Calculated properties

[DFT-PBE] In6P5As (P3m1): hole mass (harmonic mean over directions) = 0.109 m_e
[SCAN] AlBiFe2O6 (#146), +1.5% uniaxial strain parallel to [0001]: hole mass (harmonic mean over directions) = 1.471 m_e, largest spin moment on one atom = 3.967 μB
[DFT-PBEsol] yttrium niobate (YNbO4) (#119): hole mass (harmonic mean over directions) = 2.801 m_e
[DFT-r2SCAN] ordered Hf0.6Zr0.4O2 (#139) (remark: doubtful): hole mass (harmonic mean over directions) = 0.736 m_e
[optB88-vdW] karrooite (magnesium dititanate) (#63), -2% equibiaxial strain in (100) (remark: doubtful): hole mass (harmonic mean over directions) = 1.011 m_e
[DFT (LDA)] Ge4SSe2Te (Pm), +3% uniaxial strain along [010]: hole mass (harmonic mean over directions) = 0.313 m_e
[DFT-r2SCAN] Ga2Al2SbPAs2 (#39): hole mass (harmonic mean over directions) = 0.207 m_e, energy relative to the Fmm2 order = 9.679 meV/atom
[DFT-r2SCAN] PbZnO2 (#129), +1% equibiaxial strain in (001): hole mass (harmonic mean over directions) = 0.784 m_e
[DFT-PBEsol] baddeleyite-type titanium dioxide, at a pressure of 4 GPa (remark: doubtful): hole mass (harmonic mean over directions) = 2.339 m_e; vs expt.: TiO2 (anatase, I41/amd) at ambient pressure: hole mass 0.8 m_e (298 K)
[DFT-PBE] orthorhombic zinc germanium nitride (#33): hole mass (harmonic mean over directions) = 0.447 m_e
[DFT-r2SCAN] Mg3Al2N4 (#15), +2.4% uniaxial strain parallel to [100] (remark: doubtful): hole mass (harmonic mean over directions) = 0.833 m_e
[DFT-r2SCAN] AlGaB2N4 (#38), uniaxial strain ∥ [001]: +2%, transverse dimensions constant: hole mass (harmonic mean over directions) = 0.614 m_e, energy relative to the unstrained cell = 5.245 meV/atom, uniaxial stress, positive in tension = 10.46 GPa
[mBJ] Ta3NbN4O4 (Cm), +3% biaxial strain in the (001) plane, other dimensions held (remark: doubtful): hole mass (harmonic mean over directions) = 1.409 m_e
[DFT-PBEsol] SnGeSi2O8 (#35), -2% equibiaxial strain in (001): hole mass (harmonic mean over directions) = 1.329 m_e, energy relative to the unstrained cell = 10.41 meV/atom, mean in-plane stress, positive in tension = -9.125 GPa
[r²SCAN+D3(BJ)] ordered In0.25Ga0.75S (#156): hole mass (harmonic mean over directions) = 0.456 m_e
[PBE+U] HfZnO3 (R32), +2.25% uniaxial strain along [0001]: hole mass (harmonic mean over directions) = 1.984 m_e